Computed values

C-doped polar orthorhombic Hf0.5Zr0.5O2 (Pca2₁) with C on 12.5% of cation sites, σ = 0, single SQS configuration, Hf14Zr14C4O64 | r2SCAN meta-GGA (remark: linear only in small fields) | mean static dielectric constant at fixed strain: 22.4 | clamped static relative permittivity along a (long axis): 18.5 | static relative permittivity εr along the b axis at constant strain: 21.5 | static dielectric constant parallel to the polarization axis c at constant strain: 27.3
Lu-substituted m-phase Hf0.5Zr0.5O2 (P21/c) with a Lu cation fraction of 6.25% and a compensating O-vacancy fraction of 1.56%, epitaxially strained to the (001) plane of the polar phase at -2% biaxial strain, in its own lowest-energy orientation, single Hf15Zr15Lu2O63 SQS | r2SCAN+rVV10 (remark: not checked against measurements) | mean static dielectric constant at fixed strain: 17.3 | strain-clamped static relative permittivity normal to the film, longest cell axis out of plane and unique twofold axis in plane: 15.1 | tr(ε∞)/3: 4.70 | smallest principal static relative permittivity, strain-clamped: 14.8 | intermediate principal clamped static permittivity ε^S: 18.3 | highest principal static relative permittivity at constant strain: 18.8